Computed values

With rev-vdW-DF2, we obtain for CH3CNCH3 adsorbed on Ni/Si-terminated NiSi(111) a shortest adsorbate-to-substrate C–Si bond distance of 1.91 Å, a shortest adsorbate-to-substrate N–Si bond distance of 1.84 Å, a C–C bond length in the adsorbate of 1.50 Å and a maximum C–N bond distance in the adsorbate of 1.47 Å.
Calculations on CCHCHCHC adsorbed on C49 TiSi<sub>2</sub>(021) with Si termination (a < c < b setting) with rev-vdW-DF2 yield a shortest adsorbate-to-substrate C–Si bond distance of 1.85 Å, a shortest adsorbate-to-substrate C–Ti bond distance of 2.25 Å, a longest C-C bond length in the adsorbate of 1.49 Å and a maximum C–H bond distance in the adsorbate of 1.10 Å.